First-principles data

amorphous Al2O3, Au on Al's site, mean over sites
functional: HSE06 hybrid DFT
remark: this method missed its lab check; a learned potential made the glass; only 3 of 6 sites gave a value
vertical level above valence band (charge +1 to 0): 2.33 eV
vertical level below conduction band (charge +1 to 0): 3.14 eV

amorphous Si40N40O20, Sc_{Si} defect, arithmetic mean over sites
functional: HSE06 hybrid DFT
remark: this method missed its lab check in oxides; a learned potential made the glass; only 1 of 6 sites gave a value
vertical level above valence band (charge -1 to 0): 0.25 eV
vertical level below conduction band (charge -1 to 0): 4.38 eV

amorphous Hf33.33O66.67, Bi_{Hf} defect, arithmetic mean over sites
functional: HSE06 hybrid DFT
remark: this method missed its lab check; a learned potential made the glass
vertical level above valence band (charge +1 to 0): 3.16 eV
vertical level below conduction band (charge +1 to 0): 2.46 eV
vertical level above valence band (charge 0 to +1): 0.64 eV
vertical level below conduction band (charge 0 to +1): 4.97 eV
vertical level above valence band (charge 0 to -1): 2.56 eV
vertical level below conduction band (charge 0 to -1): 3.06 eV

amorphous Hf2Si2O5N2, Si on O's site, mean over sites
functional: HSE06 hybrid DFT
remark: this method missed its lab check in oxides; a learned potential made the glass
vertical level above valence band (charge 0 to +1): 1.35 eV
vertical level below conduction band (charge 0 to +1): 2.98 eV
vertical level above valence band (charge -1 to 0): 2.03 eV
vertical level below conduction band (charge -1 to 0): 2.37 eV
vertical level above valence band (charge -2 to -1): 2.38 eV
vertical level below conduction band (charge -2 to -1): 2.01 eV